Computed values

1. AlCuSe<sub>4</sub>Sn (space group I-4, #82): r2SCAN+rVV10 modulus of elasticity in shear 24 GPa, E 60 GPa
2. CdLi<sub>4</sub>O<sub>3</sub> (space group R-3m, #166), (10-17) surface plane: r2SCAN surface energy σ 0.83 J/m²